## amorphous 1:3:6 indium-gallium-zinc oxide, metal atom (of those within 4 Å) whose 1s level changes most at an O vacancy (charge +2)
HSE06 ΔSCF on r²SCAN geometries results
remark: not checked against measurements; a learned potential made the glass; most sites include a lasting rearrangement of the glass
scatter (1σ) of the core-level Ga 2p binding-energy shift (over 7 sites where that is Ga): 0.44 eV
scatter (1σ) of the core-level In 3d binding-energy shift (over 6 sites where that is In): 0.30 eV

## amorphous 1:4:1 indium-gallium-zinc oxide, metal atom (of those within 4 Å) whose 1s level changes most at interstitial H (charge +1)
LAK ΔSCF on r²SCAN geometries results
remark: not checked against measurements; a learned potential made the glass; some sites include a lasting rearrangement of the glass
scatter (1σ) of the core-level Ga 2p binding-energy shift (over 24 sites where that is Ga): 0.23 eV
scatter (1σ) of the core-level Zn 2p binding-energy shift (over 5 sites where that is Zn): 0.52 eV